DFT results

* wurtzite-type GaN with scandium substituted on 41.7% of the cation sites, (0001) epitaxial film, -2% biaxial strain, alloy modeled by one Ga28Sc20N48 SQS: r²SCAN+rVV10 (remark: not checked against measurements) open-circuit LA velocity along c, vL^D 7.37 km s⁻¹
* wurtzite-type Al0.75Sc0.25N with yttrium substituted on 16.7% of the cation sites, (0001) epitaxial film, -3% biaxial strain, alloy modeled by one Al28Sc12Y8N48 SQS: r²SCAN (remark: not checked against measurements) open-circuit LA velocity along c, vL^D 8.41 km s⁻¹
* wurtzite GaN co-doped with Mg (12.5% of cation sites) and Ge (12.5% of cation sites), fully relaxed, single Ga36Mg6Ge6N48 SQS: GGA-PBEsol (remark: not checked against measurements) open-circuit LA velocity along c, vL^D 7.81 km s⁻¹
* wurtzite GaN co-doped with Li (4.17% of cation sites) and Hf (8.33% of cation sites), fully relaxed, single Ga42Hf4Li2N48 SQS: LDA (remark: not checked against measurements) open-circuit LA velocity along c, vL^D 7.26 km s⁻¹
* wurtzite AlN co-doped with Zn (25% of cation sites) and Ti (25% of cation sites), fully relaxed, single Al24Zn12Ti12N48 SQS: HSE06 open-circuit LA velocity along c, vL^D 8.34 km s⁻¹
* wurtzite AlN co-doped with Ca (8.33% of cation sites) and Ta (4.17% of cation sites), fully relaxed, single Al42Ca4Ta2N48 SQS: r²SCAN open-circuit LA velocity along c, vL^D 9.53 km s⁻¹
* wurtzite AlN co-doped with Zn (16.7% of cation sites) and Ti (16.7% of cation sites), (0001) epitaxial film, -2% biaxial strain, alloy modeled by one Al32Zn8Ti8N48 SQS: r²SCAN (remark: not checked against measurements) open-circuit LA velocity along c, vL^D 9.58 km s⁻¹
* layer-ordered wurtzite AlN with La on 8.33% of cation sites, filling one basal plane after the next adjacent one, Al44La4N48 supercell, zero stress: LDA open-circuit LA velocity along c, vL^D 9.47 km s⁻¹
* wurtzite-type GaN with scandium substituted on 33.3% of the cation sites, (0001) epitaxial film, +3% biaxial strain, alloy modeled by one Ga32Sc16N48 SQS: r²SCAN+rVV10 (remark: not checked against measurements) open-circuit LA velocity along c, vL^D 6.78 km s⁻¹
* vacancy-compensated Be-doped wurtzite AlN (Be on 6.25% of cation sites, vacancies on 2.08% of N sites), fully relaxed, single Al45Be3N47 SQS: HSE06 open-circuit LA velocity along c, vL^D 10.95 km s⁻¹
* wurtzite-type ZnO with beryllium substituted on 25% of the cation sites, (0001) epitaxial film, +3% biaxial strain, alloy modeled by one Zn36Be12O48 SQS: r²SCAN+rVV10 (remark: not checked against measurements) open-circuit LA velocity along c, vL^D 6.65 km s⁻¹
* wurtzite AlN co-doped with Ga (12.5% of cation sites) and Gd (12.5% of cation sites), fully relaxed, single Al36Ga6Gd6N48 SQS: LDA open-circuit LA velocity along c, vL^D 8.41 km s⁻¹
* wurtzite AlN with Mg on 25% of the cation sites and Sn on 25% of the cation sites, stress-free, one quasi-random Al24Mg12Sn12N48 cell: GGA-PBEsol open-circuit LA velocity along c, vL^D 8.09 km s⁻¹
* wurtzite AlN co-doped with Mg (33.3% of cation sites) and V (16.7% of cation sites), fully relaxed, single Al24Mg16V8N48 SQS: LDA (remark: the gap is narrow, which makes responses unsure) open-circuit LA velocity along c, vL^D 8.06 km s⁻¹
* wurtzite GaN with La on 33.3% of the cation sites, (0001) film at +2% biaxial strain, one quasi-random Ga32La16N48 cell: GGA-PBEsol (remark: not checked against measurements) open-circuit LA velocity along c, vL^D 5.15 km s⁻¹
* wurtzite ZnO doped with Mg (50% of all cation sites), with the dopants restricted to alternating c-planes, Zn24Mg24O48 supercell, zero stress: HSE06 (remark: not checked against measurements) open-circuit LA velocity along c, vL^D 7.10 km s⁻¹
* wurtzite AlN with Ca on 4.17% of the cation sites and Sn on 4.17% of the cation sites, stress-free, one quasi-random Al44Ca2Sn2N48 cell: r²SCAN+rVV10 open-circuit LA velocity along c, vL^D 10.36 km s⁻¹
* wurtzite GaN co-doped with Li (12.5% of cation sites) and Hf (25% of cation sites), fully relaxed, single Ga30Hf12Li6N48 SQS: r²SCAN (remark: not checked against measurements) open-circuit LA velocity along c, vL^D 5.44 km s⁻¹
* wurtzite-type GaN with scandium substituted on 29.2% of the cation sites, fully relaxed, single Ga34Sc14N48 SQS: r²SCAN (remark: not checked against measurements) open-circuit LA velocity along c, vL^D 7.29 km s⁻¹
* wurtzite-type GaN with scandium substituted on 8.33% of the cation sites, fully relaxed, single Ga44Sc4N48 SQS: HSE06 (remark: not checked against measurements) open-circuit LA velocity along c, vL^D 7.88 km s⁻¹
* wurtzite AlN co-doped with Zn (4.17% of cation sites) and Si (4.17% of cation sites), fully relaxed, single Al44Zn2Si2N48 SQS: GGA-PBEsol open-circuit LA velocity along c, vL^D 10.65 km s⁻¹
* vacancy-compensated Zn-doped wurtzite Al0.67Sc0.33N (Zn on 6.25% of cation sites, vacancies on 2.08% of N sites), fully relaxed, single Al29Sc16Zn3N47 SQS: r²SCAN open-circuit LA velocity along c, vL^D 8.47 km s⁻¹
* wurtzite-type Ga0.75Sc0.25N with aluminum substituted on 33.3% of the cation sites, fully relaxed, single Ga20Al16Sc12N48 SQS: r²SCAN (remark: not checked against measurements) open-circuit LA velocity along c, vL^D 8.07 km s⁻¹
* wurtzite AlN co-doped with Ga (12.5% of cation sites) and Y (12.5% of cation sites), fully relaxed, single Al36Ga6Y6N48 SQS: GGA-PBEsol open-circuit LA velocity along c, vL^D 8.87 km s⁻¹